Simulation summary

Q: What does SevenNet-0 (machine-learned potential) give for Ni3PtSeTe3 (space group P3m1)?
A: The formation energy is -0.19 eV atom⁻¹.

Task: estimate the PET-OMat-S (machine-learned potential) result for rhombohedral Y3Pt4 (space group No. 148).
Answer: C44 28.55 GPa, Poisson's ratio (Hill) 0.382, longitudinal acoustic velocity (polycrystalline average) 3.531 km s⁻¹, aggregate shear-wave velocity VS 1.541 km s⁻¹ and elastic Debye temperature θD 188.4 K

Q: What does DFT-r2SCAN give for MoO2 (space group P42/mnm) (on the lattice of PbO2)?
A: The magnetic moment is 0.67 μ_B/atom.

Task: estimate the DFT-PBEsol result for orthorhombic ZrMoCSn (space group No. 25).
Answer: formation energy 0.69 eV atom⁻¹

Q: What does DFT (LDA) give for orthorhombic PbZnSSe (space group No. 25)?
A: The calculated minimum vertical band gap is 0.475 eV.

Task: estimate the DFT-HSE06 result for cubic ZnNi2O4 (space group No. 227).
Answer: largest local spin magnetic moment μ_spin 1.155 Bohr magnetons

Q: What does DFT-PBE give for monoclinic Pd2PtCo3O6 (space group No. 12)?
A: The shortest Pt nearest-neighbour distance is 2.003 angstrom and the longest Pt bond length in the first coordination shell is 2.003 angstrom.

Experiment gives unstrained SiO2 (amorphous, fused silica) a band gap of 9.0 eV (298 K).
Task: estimate the DFT-PBE result for low cristobalite (SiO2) (+1% uniaxial strain along [110]).
Answer: calculated VBM–CBM gap 6.71 eV

Q: What does PBE+D4 give for rhombohedral Ga3AlPAs3 (space group No. 160) (+2% biaxial strain in the (0001) plane, other dimensions held)?
A: The electron effective mass m* is 0.05 m0.

Q: What does DFT-PBE give for hexagonal NiHI (space group No. 194) (+1.5% uniaxial strain along [0001])?
A: The energy relative to the unstrained structure is 1.394 meV per atom and the uniaxial stress σ (positive in tension) is 1.714 GPa.

Task: estimate the DFT-PBE result for rhombohedral CoCrO3 (space group No. 155) (remark: doubtful).
Answer: electron effective mass m* 2.95 m0

Task: estimate the DFT-PBE result for rhombohedral LiCuH2 (space group No. 166) (started as R-3m).
Answer: formation energy -0.12 eV atom⁻¹

Task: estimate the DFT-r2SCAN result for rhombohedral La2ZnVO6 (space group No. 148).
Answer: magnetic moment 0.10 μ_B/atom

Task: estimate the PBE+D3(BJ) result for trigonal Mo2V2S7Se (space group No. 156).
Answer: density of states N(E) averaged over approximately EF ± 0.4 eV 0.272 states/eV per atom, DOS spin polarization near EF -18.29 % and largest local spin magnetic moment μ_spin 0.725 Bohr magnetons

Q: What does r2SCAN+rVV10 give for trigonal YSc2N3 (space group No. 164)?
A: The C13 is 93.16 GPa, the C33 is 415.0 GPa, the C44 is 149.9 GPa, the Poisson's ratio (Hill) is 0.197, the longitudinal acoustic velocity (polycrystalline average) is 8.982 km s⁻¹ and the aggregate shear-wave velocity VS is 5.518 km s⁻¹.

In the lab, CdSe (P63mc) shows a bulk modulus of 53.2 GPa (ultrasonics).
Task: estimate the r2SCAN+D4 result for zinc-blende CdSe.
Answer: K0 53 GPa